{"compound": "α-cristobalite SiO2(101) with 4.9 single Si-OH groups per nm²", "system": "reaction O-Ge(OMe)3* + Sb(SiMe3)3 → O-Ge(OMe)2(Sb(SiMe3)2)* + SiMe3(OMe) (ligand swap with a co-reactant; following O-H* + Ge(OMe)4 → O-Ge(OMe)3* + MeOH; the grafted Ge is bonded to one O of the surface), 1.63 nm² cell", "method": "r2SCAN+rVV10", "remark": "not checked against measurements", "activation barrier from the adsorbed state [eV]": 0.74, "TS energy vs. separated reactants [eV]": -0.01, "energy barrier of the reverse surface reaction, from adsorbed products [eV]": 1.78, "energetic span of the reaction path, desorption included (largest rise from any state to a later one) [eV]": 0.74}
{"compound": "non-crystalline Si2N2O with functional groups at areal densities of 1.7 nm⁻² (NH2), 3.4 nm⁻² (OH) and 3.4 nm⁻² (NH)", "system": "etch step (*NH)2(*O)Si(OH) + HF(g) → (*NH)2SiF(OH) + *OH (HF breaking the Si-O back bond), at the Si that starts bonded to O at 1.62, O at 1.66, N at 1.70 and N at 1.73 Å, whose 1.66 Å bond breaks, 1.18 nm² cell", "method": "HSE06-D3(BJ)//r2SCAN+rVV10", "remark": "one patch of a glass that a learned potential made; one site of one small amorphous model; the surface is metastable, as it has a lower form", "calculated electronic band gap of the thin slab prior to the step, with surface states included [eV]": 5.19, "energy of the highest occupied state of the initial slab, referenced to vacuum [eV]": -6.25, "pre-reaction lowest unoccupied energy level of the slab with respect to vacuum [eV]": -1.06, "calculated thin-slab bandgap (transition state, surface states included) [eV]": 5.24}
{"compound": "Cu on In's site with added H near the interface of amorphous HfO2 on amorphous In2O3", "system": "3.2 Å into the amorphous In2O3 from interface 1", "method": "hybrid DFT (HSE06)", "remark": "one site in one model; its depth differs with its charge; this method missed its lab check", "isotropic hyperfine coupling constant A_iso of the 63Cu nucleus with the most spin density, charge state 0 [MHz]": -333.4}
{"compound": "amorphous ternary oxide containing indium and gallium in a mole ratio of 1 to 2", "system": "Ga atom (bonded to 4 O; 3.34 Å from the defect) at an O vacancy holding one H (charge +1; as H on metal; the missing O was bonded to 2 Ga; nearest metals Ga at 1.8 Å, Ga at 2.0 Å, Ga at 2.7 Å, In at 3.3 Å and In at 3.6 Å)", "method": "DFT (r2SCAN)", "remark": "such values missed their lab check; a learned potential made the glass", "quadrupole interaction constant C_Q of the ⁷¹Ga nucleus [MHz]": -14.9, "η_Q": 0.59}
{"compound": "bare monoclinic ZrO2(001) substrate", "system": "ordered monolayer of the carboxylic acid C9H18O2 (R-COOH → RCOO* + H*, R = octyl, H* on a surface anion), 2.48 molecules per nm², 2 per cell", "method": "optB88-vdW on rev-vdW-DF2 geometries", "remark": "this kind of calculation missed its lab check; such changes were mostly too negative; the surface may rebuild to a lower form; includes a rearrangement of the surface", "WF shift vs. uncoated substrate (flat-band vacuum-level step) [eV]": -1.42}
{"compound": "4H-SiC", "system": "F(i)-Si(C) complex, on the quasi-cubic site of C, net spin 0 μB at charge +3 and 1 μB at charge +2", "method": "hybrid DFT (HSE06)", "remark": "one charge is never the lowest (negative U); from an extrapolated curve; such values missed their lab check", "relaxation energy in charge state +2, from the equilibrium geometry of charge state +3 [eV]": 1.40, "electron–phonon coupling strength (Huang–Rhys factor) in charge state +2, from the geometry of charge state +3": 35}
{"compound": "amorphous Ta3N5 network", "system": "reaction Ta-N + H2 → Ta-H + H-N of one molecule with one Ta-N bond, at one 2.2 Å bond picked for a low transition state and for a low product, with the attacked Ta bonded to 6 N, and the leaving N to 3 Ta at angles of 94° and 172° to the bond", "method": "r2SCAN on r2SCAN+rVV10 geometries", "remark": "not checked against measurements; a learned potential made the glass; the search is unsure in glasses with a metal", "E(pre-reaction complex) − E(empty glass) − E(free molecule) [eV]": 0.59}
{"compound": "subsurface N_i below the stepped Rh(211) surface", "system": "the most weakly bound atom of an adsorbed layer of 9.9 N atoms/nm² (7 per cell), with the others left on the surface, most stable site up to 2.15 Å deep", "method": "rev-vdW-DF2", "remark": "a whole plane shifted sideways, so it may depend on the slab's size", "height of the nitrogen atom over the uppermost atoms of the pristine surface [Å]": -1.62, "distance between N and the closest Rh atom [Å]": 1.93, "distance from N to its nearest N neighbor in the adlayer [Å]": 2.75, "atoms-in-molecules (AIM) charge of nitrogen [e]": -0.70}